2-MnP4 [P-1], Mn vacancy
functional: r2SCAN with HSE06 band edges
remark: further charges may be stable
emission width at 300 K (hole capture at charge -2): 0.23 eV

beta-TaON [P2$_1$/c], native tantalum interstitial
functional: HSE
remark: further charges may be stable
emission width at 300 K (electron capture at charge +4): 0.45 eV

Sr2GaNbO6 [I4/m], Fe on Nb's site
functional: r2SCAN with HSE06 band edges
remark: further charges may be stable
emission width at 300 K (electron capture at charge -1): 0.72 eV

MgBeSi2P4 [I-4], O on P's site
functional: r2SCAN with HSE06 band edges
emission width at 300 K (hole capture at charge 0): 0.46 eV

Mg4P6N12S [I-43m], interstitial N
functional: r2SCAN with HSE06 band edges
emission width at 300 K (hole capture at charge -1): 0.71 eV

Mg2CdZnS4 [I-42m], N on S's site
functional: r2SCAN with HSE06 band edges
emission width at 300 K (electron capture at charge 0): 0.43 eV

FeSi$_4$As$_4$ [P1], iron vacancy
functional: r2SCAN with HSE06 band edges
emission width at 300 K (hole capture at charge -1): 0.21 eV

AlTbSr$_2$Se$_5$ [Cmc2$_1$], strontium vacancy, site 4a at 0 0.12 0
functional: r2SCAN+rVV10 with HSE06 band edges
remark: further charges may be stable
emission width at 300 K (electron capture at charge -1): 0.38 eV

cubic ZnSe, interstitial titanium
functional: r2SCAN with HSE06 band edges
remark: further charges may be stable
emission width at 300 K (hole capture at charge +1): 0.29 eV

LaSbS$_2$Br$_2$ [P2$_1$/c], zirconium replacing lanthanum, site 4e at 0.38 0.62 0.26
functional: r2SCAN+rVV10 with HSE06 band edges
emission width at 300 K (hole capture at charge 0): 0.35 eV

weberite-type TaY$_3$O$_7$ [C222$_1$], titanium replacing tantalum
functional: r2SCAN with HSE06 band edges
remark: further charges may be stable
emission width at 300 K (electron capture at charge 0): 0.70 eV

wakefieldite (VYO$_4$), native vanadium interstitial
functional: r2SCAN with HSE06 band edges
remark: further charges may be stable
emission width at 300 K (electron capture at charge +3): 0.53 eV

Zn$_3$MgO$_4$ [Cm], zinc vacancy, site 2a at 0.5 0 0.49
functional: r2SCAN with HSE06 band edges
remark: further charges may be stable
emission width at 300 K (electron capture at charge -1): 0.50 eV

Zn$_2$SrBaO$_2$Se$_2$ [P3m1], potassium replacing barium
functional: r2SCAN with HSE06 band edges
remark: further charges may be stable
emission width at 300 K (electron capture at charge 0): 0.45 eV

PtZnSr$_3$O$_6$ [R$\bar{3}$c], lithium replacing zinc
functional: r2SCAN with HSE06 band edges
remark: further charges may be stable
emission width at 300 K (electron capture at charge 0): 0.54 eV

monoclinic ZrO$_2$ [P2$_1$/c], carbon replacing oxygen, site 4e at 0.43 0.17 0.66
functional: r2SCAN with HSE06 band edges
remark: further charges may be stable
emission width at 300 K (electron capture at charge +4): 0.76 eV